Calculated properties

## ZnSnSeO6 in P312, on the lattice of CdSnSeO6
DFT-r2SCAN results
remark: doubtful: two programs disagree under PBEsol
long-wavelength refractive index (mean over directions): 2.063

## ScSeCl in Pmmn
DD-RSH-CAM results
calculated smallest direct gap: 3.049 eV

## scandium digermanide (ScGe2) in Cmcm, -1% biaxial strain in the (001) plane
PET-OMat-S (machine-learned potential) results
remark: without LO-TO splitting
highest zone-center phonon frequency: 265 cm-1

## rhombohedral bismuth telluride, at 6 GPa
r²SCAN+D3(BJ) results
lowest optical phonon at the zone centre (negative if imaginary): 49.43 cm⁻¹
mean lattice thermal conductivity at 300 K: 4.079 W/(m K)
lattice thermal conductivity across the c axis at 300 K: 4.084 W/(m K)
lattice thermal conductivity along the c axis at 300 K: 4.069 W/(m K)
mean lattice thermal conductivity at 300 K with a single isotope of each element: 4.124 W/(m K)
expt.: Bi2Te3 (R-3m): thermal conductivity = 2 W/(m K) (single crystal, 2.3e+19 carriers per cm³, in the basal plane, 300 K, n-type); Bi2Te3 (R-3m) at ambient pressure: thermal conductivity = 0.016 W/(cm K), thermal conductivity = 0.7 W/(m K) (along c, 300 K, lattice part)

## Mo3Rh in Immm
MACE-MPA-0 (machine-learned potential) results
bulk modulus: 270 GPa

## Ca2Ga3Si in Cm
DFT (LDA) results
formation energy: -0.51 eV/atom

## Al3B3As4Sb2 in P3m1, +1.5% biaxial strain in the (0001) plane
DFT-HSE06 results
calculated band gap: 0.00 eV

## lanthanum oxybromide (LaOBr) in P4/nmm
PET-MAD-S 1.6+D3(BJ) (machine-learned potential) results
mean lattice thermal conductivity at 300 K: 5.900 W/(m K)
lattice thermal conductivity across the c axis at 300 K: 7.700 W/(m K)
lattice thermal conductivity along the c axis at 300 K: 2.300 W/(m K)
mean lattice thermal conductivity at 300 K with a single isotope of each element: 5.950 W/(m K)

## ZnIn2S2Se2 in P1
DFT-r2SCAN results
lowest optical phonon at the zone centre (negative if imaginary): 74.00 cm⁻¹

## magnesium orthostannate (Mg2SnO4) in Imma
r²SCAN+D3(BJ) results
volume: 11.3 Å³/atom

## ordered Mg0.5Hg0.5Se in P-4m2
DFT-HSE06 results
remark: doubtful: it includes the strain energy of another functional's geometry
energy of mixing from MgSe and HgSe in the F-43m structure: 7.877 meV/atom

## WMo3C4 in P-6m2
r²SCAN+D3(BJ)-ATM results
formation energy: -0.23 eV/atom